Simulation summary

r2SCAN with a full core hole run on non-crystalline InGaZnO4, O atom (neighbours Zn at 1.99 Å (which has 4 O), In at 2.15 Å (4 O), In at 2.18 Å (5 O), In at 2.34 Å (6 O); 1.94 Å from the defect) at an O vacancy (charge +2; the missing O was bonded to 2 In and 2 Zn; nearest metals Zn at 2.0 Å, In at 2.2 Å, In at 2.5 Å, Zn at 2.6 Å and Ga at 3.1 Å), broadening = 1 eV, energy calibrated to expt. ZnO peak (remark: such values missed their lab check; a learned potential made the glass; includes a lasting rearrangement of the glass) finished: O K-edge absorption onset at a cross section of 0.25 Mb = 531.61 eV, intensity-weighted mean energy of the O K-edge absorption (528–548 eV) = 538.20 eV, 1st peak energy in O K-XANES (of 3 peaks) = 532.9 eV, photon energy of O K-edge absorption peak 2 of 3 = 538.1 eV, oxygen K-edge NEXAFS peak position (3rd peak out of 3) = 545.2 eV